Simulation summary

According to r2SCAN, an O atom (bonded to 1 In and 2 Zn; 3.65 Å from the defect) at interstitial H (charge -1; as a hydroxyl; nearest metals Zn at 2.4 Å, Ga at 2.6 Å, In at 2.7 Å, In at 2.8 Å and Ga at 3.0 Å) in amorphous In-Ga-Zn oxide (In:Ga:Zn = 2:3:1) (remark: such values missed their lab check; a learned potential made the glass; it may ionize in a larger cell; metals trap two of the electrons, and in HSE06 such forms are almost never as stable as charge +1) has a quadrupole coupling C_Q of ¹⁷O of 3.82 MHz and a field-gradient asymmetry η of 0.31.